First-principles data

one Cl atom replacing one O atom in a-InGaZnO4 at a reduced density of 5.53 g/cm³ (at an O site originally bonded to Ga at 1.87 Å, In at 2.11 Å, In at 2.24 Å, In at 2.42 Å) was studied in HISS (remark: a learned potential made the glass; not checked against measurements; one site in one model; includes a lasting rearrangement of the glass), where its Fermi level, counted upwards from the conduction band minimum, at which the ion takes two electrons and parts into a neutral O vacancy and a distant ion (charge +1) equals -0.06 eV.